Computed values

compound; symmetry; case; method; remark; result
NiZn3Sr2Si4N2; C222; -; PET-OMat-S (machine-learned potential); -; "polycrystalline transverse sound velocity 2.916 km/s; Debye temperature derived from elastic moduli 379.4 K"
Zn2LaBaSi2; P-3m1; -; DFT (LDA); -; calculated band gap Eg 0.00 eV
MoTiCN; I-4m2; -; DFT-HSE06; -; near-Fermi-level density of states (DOS, window half-width ≈ 0.2 eV) 0.444 states/eV per atom
platinum disulfide (PtS2); P63mc; -0.8% (0001) biaxial strain; DFT (LDA); -; calculated lowest direct band-gap energy E_dir 0.895 eV
Cd2ZnS2Te; Imm2; -; DFT-r2SCAN; without LO-TO splitting; highest optical phonon frequency at Γ 281 cm⁻¹
Li2GeSe3; Imm2; +2% biaxial strain in the (001) plane, other dimensions held; DFT-HSE06; -; lowest optical-branch frequency at the BZ center (negative for an imaginary mode) 58.37 cm⁻¹
NaCsAsH; P3m1; -; DFT-r2SCAN; -; atomic volume 29.2 Å³/atom
Cd4CaSrSe6; C2; -; DFT-r2SCAN; -; "crystal density 5.859 g/cc; mean nearest-neighbor separation 2.816 Å; unit-cell parameter a 7.085 Å; b-axis length 12.45 Å; lattice parameter c 7.127 Å; cell angle beta (conventional cell) 108.6 degrees"
GeSi3C4; P-4m2; -; PET-OMat-S (machine-learned potential); -; atomic volume 10.9 Å³/atom
Mg2NiCu; P4/mmm; -; PET-OMat-S (machine-learned potential); without LO-TO splitting; highest optical phonon frequency at Γ 295 cm⁻¹
CaKRbH4; I4mm; +3.6% [001]/[100] shear strain; BEEF-vdW; -; calculated lowest direct band-gap energy E_dir 3.630 eV
CdBaF4; Cmcm; -; DFT-r2SCAN; -; "crystal density 4.990 g/cc; mean nearest-neighbor separation 2.279 Å; unit-cell parameter a 4.423 Å; b-axis length 16.47 Å; lattice parameter c 5.953 Å; avg. NN distance at the Cd site (6 neighbors) 2.212 Å"
PdCu2Cr; P4/mmm; same cell size and shape as CrPt2Pd; MACE-MPA-0 (machine-learned potential); -; lowest optical-branch frequency at the BZ center (negative for an imaginary mode) 105.6 cm⁻¹
InNaCs2Cl4; P2/m; -; SevenNet-l3i5 (machine-learned potential); -; ΔEf -1.64 eV per atom
Sc2GeSe; R-3m; +2.25% [0001]/[1-100] shear strain; WC; -; "near-Fermi-level density of states (DOS, window half-width ≈ 0.2 eV) 0.222 states/eV per atom; average band velocity magnitude at EF 5.169 10⁵ m/s"
CdCuAgSiTe4; I-4; -; SevenNet-l3i5 (machine-learned potential); without LO-TO splitting; highest optical phonon frequency at Γ 323 cm⁻¹